a-InGaZnO<sub>4</sub> (cooling rate 270 K/ps), In atom (bonded to 6 O; 3.48 Å from the defect) at an O vacancy (charge 0; the missing O was bonded to 2 In and 1 Ga; nearest metals Ga at 1.6 Å, In at 1.7 Å, In at 2.5 Å, In at 3.5 Å and In at 3.5 Å)
functional: DFT-r2SCAN
remark: such values missed their lab check, which had only other elements; a learned potential made the glass
indium-115 quadrupolar coupling C_Q: -207 MHz
electric-field-gradient (EFG) asymmetry η: 0.68